| crystal | system | method | remark | result |
|---|---|---|---|---|
| polar Pca2_1 Hf0.5Zr0.5O2(001) slab between the (110) faces of two molybdenum electrodes shorted together | 8 cation planes thick, ordered alloy, bcc Mo strained to fit the film, single domain, polarization counted from cubic fluorite, with Sn in place of all the outermost cations at its top interface, at the top electrode | RPBE on r²SCAN+rVV10 geometries | the same calculation in r2SCAN+rVV10 missed its lab check; an interface reacted; includes any change in the interface's bonding | change in electron Schottky barrier height on polarization reversal (P away from minus toward the electrode) 0.60 eV |
| a shorted capacitor of tetragonal (P4mm) PbZr0.5Ti0.5O3 (001) between Pt(001) electrodes | 16 cation planes thick, ending in (Zr,Ti)O2 below and PbO above, ordered alloy, fcc Pt strained to fit the film, abrupt single-domain model, at the bottom electrode | r²SCAN+rVV10 | this method missed its lab check; includes any change in the interface's bonding | change in electron Schottky barrier height on polarization reversal (P away from minus toward the electrode) 0.53 eV; effective screening length λ 0.030 angstrom |
| a shorted capacitor of polar (Pca21) Hf0.5Zr0.5O2 (001) between W(110) electrodes | 8 cation planes thick, ordered alloy, bcc W strained to fit the film, abrupt single-domain model, polarization counted from cubic fluorite | PBEsol on r²SCAN+rVV10 geometries | the same calculation in r2SCAN+rVV10 missed its lab check; includes any change in the interface's bonding | change in electron Schottky barrier height on polarization reversal (P away from minus toward the electrode) -0.44 eV |
| short-circuited CoSi2/o-Hf0.5Zr0.5O2/CoSi2 heterostructure (polar Pca2_1 phase, Si-terminated electrodes, all layers (001)-oriented) | 8 cation planes thick, ordered alloy, fluorite-type CoSi2 strained to fit the film, abrupt single-domain model, polarization counted from cubic fluorite, with 1/2 O removed and 1/2 F added for each outermost cation at its top interface, at the bottom electrode | PBEsol on r²SCAN+rVV10 geometries | the same calculation in r2SCAN+rVV10 missed its lab check; the electrode is strained by up to 5.1%; includes any change in the interface's bonding | change in electron Schottky barrier height on polarization reversal (P away from minus toward the electrode) 0.07 eV |
| shorted metal-ferroelectric-metal structure of Pca2_1 Hf0.5Zr0.5O2(001) with Ta-terminated TaN(111) as top and bottom electrodes | 8 cation planes thick, ordered alloy, rock-salt TaN strained to fit the film, abrupt single-domain model, polarization counted from cubic fluorite, with 1/2 O removed and 1/2 N added for each outermost cation at its top interface, at the top electrode | RPBE on r²SCAN+rVV10 geometries | the same calculation in r2SCAN+rVV10 missed its lab check; an electrode reconstructed; a band edge is near the Fermi level in r2SCAN+rVV10, so carriers may spill into the film; electrons in the film probably pin an interface's barrier; includes any change in the interface's bonding | change in electron Schottky barrier height on polarization reversal (P away from minus toward the electrode) 1.05 eV |
| wurtzite-phase Al0.67Sc0.33N(0001) layer between two molybdenum (110) contacts held at the same potential | 8 cation planes thick, ordered alloy with zigzag chains of the rarer cation, bcc Mo strained to fit the film, abrupt single-domain model, with 1/3 N removed and 1/3 O added for each outermost cation at its top interface, at the bottom electrode | PBEsol on r²SCAN+rVV10 geometries | the same calculation in r2SCAN+rVV10 missed its lab check; includes any change in the interface's bonding | change in electron Schottky barrier height on polarization reversal (P away from minus toward the electrode) -0.39 eV |
| a shorted capacitor of wurtzite Al0.67Sc0.33N (0001) between W(110) electrodes | 8 cation planes thick, ordered alloy with zigzag chains of the rarer cation, bcc W strained to fit the film, abrupt single-domain model, with 2/3 N added for each outermost cation at its top interface, at the bottom electrode | PBEsol with a finer k-mesh on r²SCAN+rVV10 geometries | the same calculation in r2SCAN+rVV10 missed its lab check; an electrode reconstructed; includes any change in the interface's bonding | change in electron Schottky barrier height on polarization reversal (P away from minus toward the electrode) -0.43 eV |
| polar Pca2_1 HfO2(001) slab between the (110) faces of two tungsten electrodes shorted together | 8 cation planes thick, bcc W strained to fit the film, abrupt single-domain model, polarization counted from cubic fluorite, with 1/2 O added and 1/2 H added for each outermost cation at its top interface, at the bottom electrode | PBEsol with a finer k-mesh on r²SCAN+rVV10 geometries | the same calculation in r2SCAN+rVV10 missed its lab check; includes any change in the interface's bonding | change in electron Schottky barrier height on polarization reversal (P away from minus toward the electrode) -0.52 eV |
| a shorted capacitor of polar (Pca21) ZrO2 (001) between W(110) electrodes | 8 cation planes thick, bcc W strained to fit the film, abrupt single-domain model, polarization counted from cubic fluorite | PBEsol on r²SCAN+rVV10 geometries | the same calculation in r2SCAN+rVV10 missed its lab check; includes any change in the interface's bonding | change in electron Schottky barrier height on polarization reversal (P away from minus toward the electrode) -0.32 eV |
| tetragonal P4mm PbTiO3(001) slab between two Co-terminated CoAl(001) contacts held at the same potential | 16 cation planes thick, ending in TiO2 below and PbO above, CsCl-type CoAl strained to fit the film, abrupt single-domain model, at the bottom electrode | spin-polarized r²SCAN+rVV10 on geometries relaxed without spin | the same calculation in r2SCAN+rVV10 missed its lab check; carriers spilled into the film in r2SCAN+rVV10, so barriers and fields reflect a pinned band edge, not the interface; sensitive to spin; includes any change in the interface's bonding | change in electron Schottky barrier height on polarization reversal (P away from minus toward the electrode) 1.12 eV |
| wurtzite-phase Al0.67Sc0.33N(0001) layer between two platinum (111) contacts held at the same potential | 8 cation planes thick, ordered alloy with zigzag chains of the rarer cation, fcc Pt strained to fit the film, abrupt single-domain model, with Al in place of the metal of the electrode's first plane at its top interface, at the top electrode | RPBE on r²SCAN+rVV10 geometries | the same calculation in r2SCAN+rVV10 missed its lab check; an electrode reconstructed; includes any change in the interface's bonding | change in electron Schottky barrier height on polarization reversal (P away from minus toward the electrode) 0.70 eV |
| shorted capacitor of wurtzite AlN (0001) on Pt(111) and under Ti-ended TiN(111) | 8 cation planes thick, fcc Pt and rock-salt TiN strained to fit the film, abrupt single-domain model, at the top electrode | PBEsol with a finer k-mesh on r²SCAN+rVV10 geometries | the same calculation in r2SCAN+rVV10 missed its lab check; an electrode reconstructed; includes any change in the interface's bonding | change in electron Schottky barrier height on polarization reversal (P away from minus toward the electrode) -0.34 eV |
| shorted capacitor of tetragonal (P4mm) BaTiO3 (001) between Ru(0001) electrodes | 11 cation planes thick, ending in BaO, hcp Ru strained to fit the film, single domain | LDA on r²SCAN+rVV10 geometries | the same calculation in r2SCAN+rVV10 missed its lab check; an interface reacted; includes any change in the interface's bonding | change in electron Schottky barrier height on polarization reversal (P away from minus toward the electrode) -0.11 eV |
| shorted PbZr0.5Ti0.5O3-based FeCAP (P4mm phase, (001) orientation) with Au(001) electrodes | 17 cation planes thick, ending in PbO, ordered alloy, fcc Au strained to fit the film, abrupt single-domain model | RPBE on r²SCAN+rVV10 geometries | the same calculation in r2SCAN+rVV10 missed its lab check; includes any change in the interface's bonding | change in electron Schottky barrier height on polarization reversal (P away from minus toward the electrode) 1.13 eV |
| shorted Hf0.5Zr0.5O2 FeCAP (Pca21 phase, (001) orientation) with RuAl(110) on both sides | 8 cation planes thick, ordered alloy, CsCl-type RuAl strained to fit the film, abrupt single-domain model, polarization counted from cubic fluorite, with 1/2 O removed for each outermost cation at its top interface, at the top electrode | LDA on r²SCAN+rVV10 geometries | the same calculation in r2SCAN+rVV10 missed its lab check; includes any change in the interface's bonding | change in electron Schottky barrier height on polarization reversal (P away from minus toward the electrode) -0.21 eV |
| a shorted capacitor of wurtzite AlN (0001) between Pt(111) electrodes | 8 cation planes thick, fcc Pt strained to fit the film, abrupt single-domain model, with 1 N removed and 1 O added for each outermost cation at its top interface, at the top electrode | TASK on r²SCAN+rVV10 geometries | the same calculation in r2SCAN+rVV10 missed its lab check; an electrode reconstructed; includes any change in the interface's bonding | change in electron Schottky barrier height on polarization reversal (P away from minus toward the electrode) 2.34 eV |